Calculated properties

Mg2NbO4 (space group Imma, #74) (same cell size and shape as Mg2TiO4) was studied in DFT-PBE (remark: doubtful), where its near-Fermi-level density of states (DOS, window half-width ≈ 0.4 eV) equals 0.221 states/eV per atom.
BaCaZr2O6 (space group Amm2) was studied in DFT-PBEsol (remark: doubtful), where its orientationally averaged effective hole mass (harmonic average) equals 1.797 m₀.
Mn2OS (space group P21/m) was studied in mBJ, where its net spin moment equals 0.0 μB per atom.
Within SevenNet-l3i5 (machine-learned potential), ZnO (space group P63mc) is found to have a lowest optical phonon frequency at Γ (imaginary shown as negative) of 65.74 1/cm.